Calculated properties

[Ta(C$_{2}$H$_{4}$O$_{2}$)(OH)$_{3}$(H$_{2}$O)] species in an aqueous medium, octahedral, singlet, ligand bound by 2 alcohol O; ligand, in any protonation state: ethylene glycol by B3LYP-D4/C-PCM with 12 explicit outer waters → mean bond length from Ta to the ligand's alcohol O 2.040 Å, average tantalum–hydroxide bond distance 1.924 angstrom, ⟨r(Ta–OH2)⟩ 2.267 angstrom, number of solute–H···OH₂ hydrogen bonds to the outer waters 5, number of H-bonds accepted from outer-shell waters 6
[Ta(C$_{6}$H$_{6}$O$_{7}$)(OH)$_{3}$(H$_{2}$O)] species in an aqueous medium, octahedral, singlet, ligand bound by 1 alcohol O and 1 carboxyl O, protonated at carboxyl O ×2; ligand, in any protonation state: citrate by B3LYP-D4/C-PCM with 12 explicit outer waters → mean bond length from Ta to the ligand's alcohol O 2.065 Å, avg. d(Ta–O_carboxyl) 2.093 angstrom, average tantalum–hydroxide bond distance 1.906 angstrom, ⟨r(Ta–OH2)⟩ 2.254 angstrom, number of solute–H···OH₂ hydrogen bonds to the outer waters 4, number of H-bonds accepted from outer-shell waters 5